Simulation summary

We ran r²SCAN+rVV10 on an inhibitor layer of 1-hexyne (bound by BuCCH → C6H9* + ½ H2) on pristine Cu(111) (1.48 nm² cell, 0.7 molecules per nm²) and found that its mean surface-adsorbate C-Cu bond length is 2.08 Å, its mean Bader charge of the largest adsorbed fragment of a molecule is -0.49 e and its inhibitor-induced change in the dipole moment of the cell, relative to the uninhibited surface, positive if its positive end points away from the surface is 0.53 e Å.